First-principles data

Crystal  Symmetry  Theory  Remark  Result
Sn3Ge2C  I-4m2  DFT-PBEsol  -  θD from the mean sound velocity 272.6 K
Fr2AsOClF4  I4mm  DFT-PBEsol  -  B0 12 GPa
MoWTa2P4  P-6m2  DFT-PBEsol  without LO-TO splitting  highest optical phonon frequency at Γ 437 cm⁻¹
ZnN6  C2  DFT-r2SCAN  -  shortest N nearest-neighbour distance 1.133 angstrom; longest N bond length in the first coordination shell 1.222 angstrom